First-principles data

crystal & symmetry & case & theory & remark & result & experiment \\
\hline
LaNO4 & I4_1/amd, tetragonal & - & PBE & - & lattice parameter a 7.089 Å; lattice parameter c 6.039 Å; D_calc 4.748 g/cm^3; average distance from each atom to its closest neighbor 1.572 Å; min. internuclear distance 1.394 Å & - \\
Pt10PbSnSi2 & Pmmm, orthorhombic & neutral Sn_Si center, vs. pure elements, 28 atoms/cell & SevenNet-0 (machine-learned potential) & - & formation energy 1.92 eV & - \\
(010) Pt4GeSi surface & C2/m, monoclinic & 4.0 Å thick film & r²SCAN & - & electron work function 5.34 eV & - \\
SnSi4C5 & R3m, rhombohedral & neutral Li_i center, 30-atom simulation cell & PBE & doubtful: the moment doesn't fit the electron count, so bands are partly filled on this k-mesh & computed largest gap near EF 0.491 eV; computed HOMO-LUMO gap 0.000 eV & - \\
(010) PdNiSi2 surface & P2_1/m, monoclinic & 3.4 Å thick film & r²SCAN & doubtful: it includes the strain energy of another functional's geometry & E_surf 1.54 J m-2 & - \\
Ge & Ia-3 & (110) surface, 7.3 Å film, hydrogen-capped & PBEsol+D3(BJ) & - & conduction band minimum below the vacuum level 3.77 eV & - \\
Al2B3N5 & Cm, monoclinic & Ge_Al center (site 1 of 2), sublattice concentration 1/6 & SevenNet-l3i5+D3(BJ) (machine-learned potential) & - & substitution energy E_sub 2.85 eV & - \\
CaCuAlSb2 & P3m1, trigonal & - & MACE-MPA-0 (machine-learned potential) & - & frequency of the lowest Γ-point optical mode (negative values denote imaginary frequencies) 45.33 cm⁻¹ & - \\
(110) sodium hydride surface & Fm-3m, cubic & 8.5 Å thick film & PBE & - & E_vac − E_VBM 4.05 eV & - \\
T2-MgAl2C2 & P-3m1 & Ag substituting for Mg, 1 in 9 & PBE & doubtful & computed largest gap near EF 1.214 eV & - \\
Pb2GeSi3C6 & P31m, trigonal & - & LAK & - & electron effective mass m* 0.45 m_0 & - \\
(11-20) CdHgZn3S5 surface & R3m, rhombohedral & 7.8 Å thick film & PBEsol & - & conduction band minimum below the vacuum level 4.23 eV & - \\
GaInSb2 & P3m1, trigonal & - & PBE & - & lattice parameter a 4.533 Å; lattice parameter c 7.476 Å; D_calc 5.343 g/cm^3; average distance from each atom to its closest neighbor 2.745 Å; min. internuclear distance 2.704 Å & - \\
(001) Co3Cu2 surface & C2/m, monoclinic & 11.8 Å thick film & PBE & - & density of electronic states g(E) within roughly 0.2 eV on either side of the Fermi level 0.997 states/eV per atom; spin polarisation near the Fermi level -66.33 %; maximum local spin moment 1.723 μB & - \\
4H-silicon carbide & - & N_C center (site 1 of 2), sublattice concentration 1/16 & PBE & - & lattice parameter a 3.092 Å; lattice parameter c 10.09 Å; average distance from the dopant site to its 4 nearest neighbors 1.930 Å; atomic volume change ΔΩ/Ω0 -0.510 % & - \\
Ti2NbVSi8 & Pmm2, orthorhombic & Ge_Si center (site 1 of 8), x_Ge = 12.5% & r²SCAN & - & density of electronic states g(E) within roughly 0.4 eV on either side of the Fermi level 0.404 states/eV per atom & - \\
TiWCP & P-6m2, hexagonal & S_P center (next to 6 Ti), sublattice concentration 1/8 & PBE & - & substitution energy E_sub -0.56 eV & - \\
SnGeO4 & Cmmm & (100) surface, 6.5 Å film & PBE & - & average distance from each atom to its closest neighbor 1.911 Å; film thickness t from the outermost nuclear positions 6.344 Å; min. internuclear distance 1.807 Å & - \\
Ge2Si & I-4m2, tetragonal & - & HSE03 & - & computed Eg^dir 0.976 eV & - \\
Sn2Se3S & - & Ga substituting for Sn (next to 6 Se) in a sheet, 1 in 12 & HSE06 & doubtful & computed largest gap near EF 1.124 eV; net μ_spin per cell 1 μB & - \\
(001) ZnBi2O6 surface & P4_2/mnm, tetragonal & 19.9 Å thick film & PBE & - & E_vac − E_VBM 6.74 eV & - \\
hafnium nitride bromide & Pmmn, orthorhombic & - & PBE & - & computed electronic band gap 2.11 eV & - \\
niobium & - & (111) slab, thickness of about 10 Å, with substitution of the outermost Nb by Au & revPBE & - & computed electronic band gap 0.00 eV & - \\
PdNi & R-3m, rhombohedral & Zn_Ni center, sublattice concentration 1/16 & SCAN & doubtful: it includes the strain energy of another functional's geometry & substitution energy E_sub -0.64 eV & - \\
Sc2Al & P63/mmc & Si substituting for Al, 1 in 12 & r²SCAN & - & density of electronic states g(E) within roughly 0.4 eV on either side of the Fermi level 1.042 states/eV per atom & - \\
titanium disilicide & - & (001) slab, thickness of about 11 Å, with substitution of the outermost Ti by Zr & PBE & - & computed electronic band gap 0.00 eV & - \\
Ge5SiN8 & I-4 & - & LDA & - & ⟨ε∞⟩ 5.403; n∞ (orientational average) 2.324 & - \\
W2MoS3Se3 & Cm, monoclinic & nanosheet, 1-layer & PBE+D3(BJ) & doubtful & conduction band minimum below the vacuum level 3.55 eV & - \\
YLuSc2O6 & R3, rhombohedral & - & PBEsol & - & cell volume per atom 12.7 A^3/atom & - \\
Ti & P6/mmm & - & PBEsol & - & lattice parameter a 4.506 Å; lattice parameter c 2.796 Å & a = 4.625, c = 2.813 Å (ω, hexagonal, 298 K) \\
(100) silica surface & I4_1/amd, tetragonal & 7.1 Å thick film & PBEsol & - & E_vac − E_VBM 7.21 eV & SiO2 (amorphous): ionisation energy = 9.4 eV \\
yttrium monoselenide & I4/mmm, tetragonal & P_Se center, (001)-oriented, in-plane biaxial strain of -2.4%, 1 of 16 sites doped & r²SCAN & - & density of electronic states g(E) within roughly 0.4 eV on either side of the Fermi level 0.447 states/eV per atom & - \\